First-principles data

At the r2SCAN+D4 level, Al1 Cu2 Ga1 O4 (space group Imm2, no. 44) (remark: doubtful) shows a directionally averaged hole effective mass (harmonic mean) of 4.181 m_e.
At the DFT (r2SCAN) level, Mo1 N4 Zn3 (space group P21, no. 4) shows a directionally averaged hole effective mass (harmonic mean) of 0.815 m_e and a total energy with respect to the Pmn21-ordered phase of 158.4 meV per atom.
At the DFT (PBEsol) level, PbCaZrTiO6 (space group F-43m) (remark: doubtful) shows a directionally averaged hole effective mass (harmonic mean) of 1.435 m_e.
At the WC level, Al1 Ga2 S6 Sc1 (space group R3, no. 146) shows a directionally averaged hole effective mass (harmonic mean) of 0.957 m_e.